First-principles data

- amorphous SiO2 with 4.1 OH per nm², (benzene)(1,3-cyclohexadiene)ruthenium adsorbed on a full inhibitor layer of (dimethylamino)trimethylsilane (bound by SiMe3(NMe2) + H* → SiC3H9* + C2H7N; 2.8 per nm²), less one molecule per cell,, 1.45 nm² cell, gas at 10 Pa: transition-state theory on ωB97M-V//r2SCAN+rVV10 (remark: not checked against measurements; one patch of a glass that a learned potential made; the slab has a lower form; with estimated vibrations) log10 θ_mol,eq (fractional, non-reactive) at 250 °C -7.0
- Ca5Pd6Ge6 (Im-3m, cubic), r²SCAN geometry: DFT (PBEsol) specific Sharvin conductance, (001) plane 0.358 ×10¹⁵ S/m², specific Sharvin conductance, (110) plane 0.367 ×10¹⁵ S/m², specific Sharvin conductance, (111) plane 0.336 ×10¹⁵ S/m²
- gas-phase reaction Al(CH3CH(CH2)CH3)2(hfac) → Al(CH3CH(CH2)CH3)(CH3CHCH2)(hfac) + CH3, hfac: hexafluoroacetylacetonate: a collision-limit estimate on ωB97M(2)//PBE0-D3(BJ) with Lindemann falloff (remark: not checked against measurements) log10 of the upper limit to the rate constant in s⁻¹ at 300 °C in 100 Pa of N2 -5.8
- the reaction SiClF* → SiCl* + F* on Si-terminated hexagonal MoSi2(10-11): RPBE//rev-vdW-DF2 (remark: not checked against measurements) Δ_rE for separately adsorbed species -0.08 eV
- amorphous Al2O3 with 7.2 OH per nm², W(CO)6 adsorbed on a full inhibitor layer of aniline (bound by aniline + OH* → C6H6N* + H2O; 4.5 per nm²), less one molecule per cell,, 1.11 nm² cell, gas at 10 Pa: transition-state theory on HSE06-D3(BJ)//r2SCAN+rVV10 (remark: not checked against measurements; one patch of a glass that a learned potential made; the slab has a lower form; with estimated vibrations) log10 θ_mol,eq (fractional, non-reactive) at 250 °C -7.8
- Ti segregated at the Σ7 (321)[-111] symmetric tilt grain boundary in fcc Ir, X_Ir substitutional at the GB, distance to GB plane 2.5 Å, one X atom per 0.83 nm²: DFT (r2SCAN) (remark: this method missed its lab check) impurity segregation energy with respect to the substitutional position in bulk Ir (negative = attractive) 0.27 eV
- Hf in place of one Ni atom 4.2 Å below the Al/Ni-terminated NiAl(110) surface: rev-vdW-DF2 height of the hafnium atom over the uppermost atoms of the pristine surface -3.98 angstrom, displacement Δr of Hf from its nominal lattice site 0.18 angstrom, Hf–Al nearest-neighbour distance 2.66 angstrom, Hf–Ni nearest-neighbour distance 2.70 angstrom, Bader effective charge of Hf 0.72 e, maximal displacement magnitude among host atoms 0.38 angstrom
- SiF3N(CH3)2 adsorbed on the silicon-terminated (021) face of the C49 polymorph of TiSi2 (a axis shortest, b axis longest): rev-vdW-DF2 (remark: this method missed its lab check) E_ads (negative if bound) -0.53 eV, formation energy referenced to gas-phase CH4, NH3, SiH4, HF and H2 -3.10 eV
- gas-phase reaction RuBr → Ru + Br: a collision-limit estimate on PBE0-D3(BJ) (remark: not checked against measurements; spin-orbit coupling is treated only roughly) common logarithm of an upper bound on the high-pressure-limit rate constant in s⁻¹ at 200 °C -18.2, common logarithm of an upper bound on the high-pressure-limit rate constant in s⁻¹ at 300 °C -12.5, common logarithm of an upper bound on the high-pressure-limit rate constant in s⁻¹ at 400 °C -8.4
- second transition state in the aqueous oxidation of the Si-Si bond of SiHF2-SiH3 (a cluster model of silicon) by peracetic acid, 3 further explicit waters, etchant at 1 mol/L, multistep oxidation; at this point: 2 Si-O bonds form, Si-Si breaks and O-O breaks: B3LYP-D4/C-PCM silicon–silicon separation along the bond to the leaving group 2.444 angstrom, imaginary frequency magnitude 476 cm-1, Si-O distance (forming bond) 2.849 angstrom, forming bond–leaving group bond angle 105 deg
- zirconium (P63/mmc, hexagonal), I_1 stacking fault on (0001): RPBE on r2SCAN geometries (remark: not checked against measurements) fault energy per unit area 150 mJ/m²
- gas-phase electron-impact dissociative ionization e + TaF3Cl2 → TaF3Cl⁺ + Cl + 2e: B2GP-PLYP-D3(BJ)//ωB97X-D3(BJ) (remark: not checked against measurements) thermochemical threshold at 0 K 11.66 eV
- amorphous form of InGaZnO4, Ga atom (with a share of the trapped electrons; neighbours O at 1.86, 1.89 and 1.96 Å; nearest metal In at 2.74 Å; 2.82 Å from the defect) at interstitial H (charge -1; as a hydroxyl; nearest metals Ga at 2.5 Å, Ga at 2.7 Å, In at 2.7 Å, Zn at 2.7 Å and Ga at 2.8 Å): DFT (r2SCAN) (remark: a learned potential made the glass; it may ionize in a larger cell; metals trap two of the electrons, and in HSE06 such forms are almost never as stable as charge +1; includes a lasting rearrangement of the glass) Δn_s in the atomic sphere relative to the same atom without the defect 0.12
- TiN(100) (clean surface), reaction WCl5 → WCl4* + Cl* at a full inhibitor layer of bis(dimethylamino)dimethylsilane (bound by SiMe2(NMe2)2 → SiC4H12N* + C2H6N*; 1.1 per nm²), less one molecule per cell,, 1.78 nm² surface unit cell: r2SCAN+rVV10 (remark: not checked against measurements; its electronic state is in doubt) E_TS − E(separated reactants) -5.16 eV, transition-state energy relative to the adsorbed state 0.93 eV, transition-state destabilization by the inhibitor (positive if raised), inhibited minus uninhibited surface at their respective best sites -0.27 eV, final-state energy with products adsorbed, relative to reactants at infinite separation -6.11 eV
- bare Ru(0001), trichloro(propyl)silane adsorbed, 1.01 nm² cell: r2SCAN+rVV10 closest approach of the molecule's Cl to any surface Ru atom 2.60 angstrom, sum of the Bader net atomic charges over the adsorbed molecule -0.05 e
- amorphous InGaZnO_x (In/Ga/Zn molar ratio 2/2/1), O atom (of a hydroxyl; neighbours Ga at 1.89 Å (which has 4 O), In at 2.17 Å (6 O); H at 0.994 Å; 0.99 Å from the defect) at interstitial H (charge +1; as a hydroxyl; nearest metals Ga at 2.4 Å, In at 2.5 Å, Ga at 2.7 Å, Ga at 2.8 Å and In at 3.2 Å): r2SCAN with a full core hole (remark: such values missed their lab check; a learned potential made the glass) defect-induced shift of the same atom's O K-edge onset 1.40 eV, defect-induced shift of the same atom's O K-edge absorption centroid 1.00 eV